With r2SCAN+rVV10, we obtain for NdAsSe (Imm2) (gap: HSE06, wavelength: 589, thickness: 500) (remark: 4f levels left out) a calculated Kane parameter Ep for the transition across the lowest direct bandgap of 4.59 eV.
Calculations on copper aluminum disulfide (Pmc2_1) (bands: hse06, direction: fastest, kelvin: 300, field: 100, length: 50) with ensemble Monte Carlo (on r2SCAN's valleys corrected by HSE06) yield a MC-simulated electron mobility μn along the applied field of 620 cm²/(V s).
Calculations on murdochite-type Ni6MnO8 with r2SCAN+U+rVV10 (remark: the magnetic order is undecided) yield a largest site-resolved magnetic moment of 2.66 μ_B, a saturation magnetization of 0.24 T and a ferromagnetic stabilization energy relative to the lowest competing magnetic order of -96 meV per magnetic atom.
With ensemble Monte Carlo (on r2SCAN's valleys corrected by HSE06), we obtain for ringwoodite (magnesium orthosilicate) (bands: hse06, direction: fastest, kelvin: 300, field: 100, length: 50) an electron vd,max of 2.41 10⁷ cm/s, an E-field to attain 90% of max. electron velocity of 730 kV/cm, a field Ep at the maximum of the electron velocity-field characteristic of 1000 kV/cm, a drop in electron drift velocity from its peak to its value at twice the peak field of 27 %, an electron drift velocity vd at E = 100 kV/cm of 1.05 10⁷ cm/s and an electron ⟨E⟩ at 100 kV/cm of 0.054 eV.
With DFT-r2SCAN, we obtain for Li4Al8Nb3VN16 (P2_1) a mean atomic volume of 11 A^3/atom.
With DFT-r2SCAN, we obtain for Mn5Sc2S8 (I-4m2) a modulus of elasticity in shear of 15 GPa and a Young's modulus of 39 GPa.
When Si2Te3 (hexagonal, P-31c) is measured, the band gap is 1.89 eV. With DFT-HSE06, we obtain for Si2Te3 (P-3) a calculated VBM–CBM gap of 2.6 eV.
With DFT-r2SCAN, we obtain for Hf2CO2 (P-3m1) a net spin moment of 0.0 μ_B/atom.
With DFT-r2SCAN, we obtain for NiPd3O8 (C2/m) a modulus of elasticity in shear of 100 GPa and a Young's modulus of 260 GPa.
Calculations on the (0001) KNi2In9 surface (P6/mmm) (without spin polarization) with DFT-r2SCAN yield a γ_surf of 0.5 J/m².
With DFT-HSE06, we obtain for Se5S (P2/c) a calculated VBM–CBM gap of 1.6 eV.
With DFT-r2SCAN, we obtain for LaMg2NbN4 (Pnma) a largest principal value of the lattice thermal conductivity tensor at room temperature calculated with the r²SCAN functional of 7.19 W/m·K.